Computed values

With DFT (LDA), we obtain for lead selenide (PbSe) [C2/m] a calculated band gap of 0.0 eV. When PbSe (phase not stated) is measured, the band gap is 0.26 eV (300 K, thermal band gap).